Computed values

When the band of the scissor of CH2 bonded to C and N (mixed with the antisymmetric deformation of CH3 bonded to C; antisymmetric deformation of CH3 bonded to N; one mode per cell) at the reacting site before the step (O)2Hf(NEtMe)2* + H2O → (O)2Hf(NEtMe)(OH)* + HNEtMe (earlier: Hf(NEtMe)4 binds at O-H and loses NEtMe as HNEtMe, then the grafted group loses NEtMe as HNEtMe to another O-H) on amorphous SiO2 with 4.1 OH per nm² (1.5 nm² cell) is calculated with r2SCAN+rVV10 (remark: such values missed their lab check in r2SCAN+rVV10; one small patch, and a learned potential made the glass), the harmonic wavenumber is 1506 cm-1.